First-principles data

DFT (PBEsol) gives [1$\bar{1}$00] symmetric tilt grain boundary with (33$\bar{6}$7) boundary plane in hcp Ru (remark: the same calculation in r2SCAN missed its lab check) an excess energy of the grain boundary per unit area of 1.946 J m⁻². RPBE gives the Σ15 (5-12)[11-2] symmetric tilt grain boundary in fcc Rh (remark: the same calculation in r2SCAN missed its lab check) an excess energy of the grain boundary per unit area of 1.381 J m⁻². RPBE gives a symmetric Σ11 (113)/[1$\bar{1}$0] tilt boundary in FCC Ir (remark: the same calculation in r2SCAN missed its lab check) an excess energy of the grain boundary per unit area of 0.558 J m⁻². RPBE predicts that the asymmetric 48.2° grain boundary (5 -7 1)/(-1 -1 1) (Σ15) in bcc W (remark: not checked against measurements) has an excess energy of the grain boundary per unit area of 2.49 J m⁻².